the (102) Li$_{2}$HgTl surface in No. 123 was studied in r2SCAN+rVV10, where its work function equals 3.62 eV.

Within r2SCAN, the (100) AuSi surface in No. 63 is found to have a work function of 4.61 eV.

The (401) surface of YBC in C2/m was studied in r2SCAN, where its work function equals 3.47 eV.

the (110) trirutile V$_{2}$WO$_{6}$ surface was studied in r2SCAN, where its work function equals 5.05 eV.

the (011) Sr$_{2}$Cu$_{2}$In surface in No. 71 was studied in r2SCAN, where its work function equals 2.23 eV.

the (11$\bar{2}$0) Zr$_{3}$O surface in No. 167 was studied in r2SCAN, where its work function equals 3.63 eV.

Within r2SCAN, trigonal Y2AsBr2 (0001) in P-3m1 is found to have a work function of 3.81 eV.

the (112) Nb$_{2}$CuSi$_{2}$ surface in No. 12 was studied in r2SCAN+rVV10, where its work function equals 4.74 eV.

the (10$\bar{1}$1) La$_{2}$GdO$_{3}$ surface in No. 164 was studied in r2SCAN, where its work function equals 2.50 eV.

The (210) surface of B20 RhSi in P213 was studied in PBEsol, where its work function equals 4.91 eV.

the (10$\bar{1}$0) NiAs-type scandium monotelluride surface was studied in r2SCAN, where its work function equals 3.72 eV.

The (10-11) surface of SrCu3Si2 in P6/mmm was studied in r2SCAN, where its work function equals 3.27 eV.